the gas-phase dissociation c-C4H3F5⁻ (much stretched) → C4H2F5 (SMILES FC1[CH]C(F)(F)C1(F)F) + H⁻ (parent molecule: 1,1,2,2,3-pentafluorocyclobutane) was studied in ωB97M-V//ωB97X-D3(BJ) (remark: not checked against measurements; the ion is at best metastable), where its dissociation energy at 0 K equals 3.23 eV.
H transfer from adsorbed CH2 to the Ni/Si-terminated NiSi(010) surface (unit cell with b < a < c) to give CH* and H* was studied in RPBE//rev-vdW-DF2 (remark: not checked against measurements), where its reaction energy (each species adsorbed separately) equals 0.30 eV.
Within PBE0-D3(BJ)//ωB97X-D3(BJ), the gas-phase DI channel e⁻ + GeH3Br → 2e⁻ + GeH3⁺ + Br (remark: not checked against measurements) is found to have a thermochemical threshold energy at 0 K of 11.51 eV.
Within PBE0-D3(BJ)//ωB97X-D3(BJ), gaseous SiMe3Br (name: bromotrimethylsilane) (remark: not checked against measurements) is found to have a vertical ionization energy of 9.81 eV and an adiabatic ionization energy of 9.52 eV.
An O atom (bonded to 2 In and 1 Ga; 2.44 Å from the defect) at an O vacancy holding two H (charge +2; as one H on metal and a hydroxyl; the missing O was bonded to 4 In; nearest metals In at 2.0 Å, In at 2.3 Å, In at 2.4 Å, In at 2.7 Å and In at 3.6 Å) in amorphous In-Ga-Zn-O (In:Ga:Zn = 2:1:1) was studied in HSE06 on r2SCAN geometries (remark: such values missed their lab check; a learned potential made the glass), where its quadrupole coupling C_Q of ¹⁷O equals 4.46 MHz.
Within PBE0-D3(BJ)//ωB97X-D3(BJ), the gas-phase ion-pair formation e⁻ + MnI(CO)2 → Mn(CO)2⁺ + I⁻ + e⁻ (remark: not checked against measurements) is found to have a thermochemical threshold energy at 0 K of 6.64 eV.
polar orthorhombic (Pca21) HfO2 ((001) film at 0% biaxial strain, single domain, axis 1 the long one and 3 along the polarization as counted from fluorite) was studied in r2SCAN+rVV10, where its clamped-ion piezoelectric constant e33 equals 0.62 C/m², its internal-strain part of the piezoelectric constant e33 equals -2.02 C/m² and its clamped-ion elastic constant C33 equals 455 GPa.
Within rev-vdW-DF2, SiFI3 adsorbed on Si-terminated t-MoSi2(112) (remark: this method missed its lab check; an adsorbate has partly split) is found to have an adsorption energy (negative if bound) of -1.85 eV and a formation energy (against HF(g), SiH4(g), HI(g) and H2(g)) of -5.02 eV.
Within r2SCAN + defect scattering theory, oxygen displaced off-center from the rhodium lattice site in rhodium silicide RhSi (space group #62) (remark: not checked against measurements; only the initial slope, as a whole at.% may add far less) is found to have a residual resistivity in the dilute limit (averaged over directions) of 157 μΩ cm per at.%, a residual resistivity in the dilute limit (along a) of 337 μΩ cm per at.%, a residual resistivity in the dilute limit (along b) of 38.6 μΩ cm per at.% and a residual resistivity in the dilute limit (along c) of 97.1 μΩ cm per at.%.
Within PBEsol + Boltzmann transport with a constant mean free path, BCl6Sc4 (space group #55) (r²SCAN geometry, c < a < b setting) (remark: the same calculation in r2SCAN missed its lab check; so anisotropic that a polycrystal's value can lie far from the mean) is found to have an ordinary weak-field Hall coefficient at 295 K (negative if electron-like) (field along a) of -14.4 ×10⁻¹⁰ m³/C, an ordinary weak-field Hall coefficient at 295 K (negative if electron-like) (field along b) of -14.9 ×10⁻¹⁰ m³/C, an ordinary weak-field Hall coefficient at 295 K (negative if electron-like) (field along c) of -63.8 ×10⁻¹⁰ m³/C and an ordinary weak-field Hall coefficient at 295 K (negative if electron-like) (averaged over directions) of -31.0 ×10⁻¹⁰ m³/C.
an isolated pair of neutral N and Ru atoms (lowest electronic state found, head-on collision, by centre-of-mass energy) was studied in scalar-relativistic r2SCAN (remark: not checked against measurements), where its distance of closest approach (at 1 eV) equals 1.245 Å, its distance of closest approach (at 3 eV) equals 1.209 Å, its distance of closest approach (at 10 eV) equals 1.120 Å, its distance of closest approach (at 30 eV) equals 0.987 Å, its distance of closest approach (at 100 eV) equals 0.804 Å and its distance of closest approach (at 300 eV) equals 0.627 Å.
the gas-phase dissociative electron attachment e⁻ + BCl3(SMe2) → BCl3⁻ + Me2S was studied in CCSD(T)//ωB97X-D3(BJ) (remark: not checked against measurements), where its thermochemical threshold energy at 0 K equals 0.16 eV.
the gas-phase ion-pair formation e⁻ + Sb(iPr)Cl2 → Sb(iPr)Cl⁺ + Cl⁻ + e⁻ was studied in PBE0-D3(BJ)//ωB97X-D3(BJ) (remark: not checked against measurements), where its thermochemical threshold energy at 0 K equals 7.61 eV.
the gas-phase dissociative electron attachment e⁻ + SiF2(OSiMe3) → SiF2⁻ + OSiMe3 was studied in PBE0-D3(BJ)//ωB97X-D3(BJ) (remark: not checked against measurements), where its thermochemical threshold energy at 0 K equals 3.27 eV.
The band of the antisymmetric N-C stretch of CH3 bonded to N (mixed with the skeletal bend at Hf bonded to five N; rock of CH3 bonded to N; 2 modes per cell) at the reacting site after the step N-H* + Hf(NMe2)4 → N-Hf(NMe2)3* + HNMe2 on β-Si3N4(0001) with 6.0 NH2 and 6.0 NH per nm² (1.5 nm² cell) was studied in rev-vdW-DF2 (remark: not checked against measurements; the product may have lower forms), where its infrared intensity (per cell, field normal to the surface) equals 12 km/mol.
Within r2SCAN+rVV10, polar orthorhombic (Pca21) Hf0.5Zr0.5O2 with V on 12.5% of the cation sites and compensating vacancies on 3.12% of the cation sites (stress-free, one quasi-random Zr14Hf13V4O64 cell, single domain, axis 1 the long one and 3 along the polarization as counted from fluorite) (remark: not checked against measurements) is found to have a piezoelectric constant e33 of -2.65 C/m², a piezoelectric constant e31 of -6.14 C/m², a piezoelectric constant e32 of -3.29 C/m², a piezoelectric constant e15 of -0.78 C/m² and a piezoelectric constant e24 of 0.40 C/m².
the gas-phase ligand exchange Ru(CH3)Cp(CO)2 + Si2H6 → RuHCp(CO)2 + CH3SiH2SiH3 was studied in PW6B95-D3(BJ)//ωB97X-D3(BJ) (remark: not checked against measurements), where its reaction enthalpy at 298 K equals -65.7 kJ/mol.
a TiN-electrode MIM stack, TiN(001)/a-ZrO2/TiN(001) (interface index 1) was studied in DFT (r2SCAN) (remark: one small model of the interface; the same calculation in HSE06 failed its lab check), where its electron barrier from the Fermi level to the oxide's CBM equals 0.75 eV.
a regular Si-O bond near the interface of Al2O3 on Si(001) (0.0 Å into the Si from interface 1, the upper (001) face of Si against Al2O3, total charge 0, reaction: Si-O + H2O → Si-OH + H-O) was studied in DFT (r2SCAN) (remark: one path at one site in one model; the bonds that change differ from those named; only H's modes are counted; not checked against measurements), where its zero-point correction to the forward barrier (with hydrogen) equals -0.054 eV, its zero-point correction to the forward barrier (with deuterium) equals -0.038 eV, its zero-point correction to the reverse barrier (with hydrogen) equals -0.046 eV, its zero-point correction to the reverse barrier (with deuterium) equals -0.032 eV, its zero-point correction to the reaction energy (with hydrogen) equals -0.008 eV and its zero-point correction to the reaction energy (with deuterium) equals -0.006 eV.
The reaction Sc* + 3 F* + 3 CH3OH(g) → Sc vacancy + Sc(OCH3)3(g) + 3 HF(g) at a top Sc atom (originally bonded to 5 F) on ScF3(100), fivefold site (1.62 nm² slab cell) was studied in r2SCAN+rVV10 (remark: this method missed its lab check on which materials etch; the vacancy's form may be peculiar to r2SCAN+rVV10), where its overall reaction energy per atom removed equals 7.03 eV.
Within r2SCAN+rVV10, the reaction Si-CH3 + H2 → Si-H + CH4 of one molecule with one Si-CH3 bond in porous organosilicate glass (SiCOH) with two methyl groups to three Si (modelled as Si27C18O45H54) (at one 1.83 Å bond picked as typical, with the attacked Si bonded to 3 O and 1 C, and the leaving C to 3 H and 1 Si at angles of 110°, 110° and 112° to the bond) (remark: not checked against measurements; the glass is a bond-switching model) is found to have an energy of the molecule beside the bond before it reacts (relative to the free gas and the empty glass) of -0.08 eV.
Within rev-vdW-DF2, SiI(CH3)3* dissociation into SiI(CH3)2* and CH3* on Cu(111) (remark: this method missed its lab check; only an estimate, as no saddle converged) is found to have an activation barrier from the adsorbed reactant of 1.04 eV and an energy of the transition state relative to the gas-phase reactant of 0.37 eV.
Within DFT (r2SCAN), interstitial Ir in alpha-Al2O3 (space group R-3c) (charge -1, atom: Ir with 3 O at 1.99 to 2.41 Å and 3 Al at 2.20 to 2.29 Å, part of the defect) is found to have a Bader charge of Ir (ground state) of -1.04 e.
Within transition-state theory on rev-vdW-DF2//r2SCAN+rVV10, acetic acid adsorbed on bare Co(0001) slab (in-plane cell area 0.84 nm²) (remark: this method missed its lab check on desorption) is found to have a Arrhenius activation energy of molecular desorption (250 °C) of 0.64 eV, a log10 of the rate constant of molecular desorption in s⁻¹ (150 °C) of 8.8, a log10 of the rate constant of molecular desorption in s⁻¹ (250 °C) of 10.3, a log10 of the rate constant of molecular desorption in s⁻¹ (350 °C) of 11.3 and a log10 of the rate constant of molecular desorption in s⁻¹ (450 °C) of 12.0.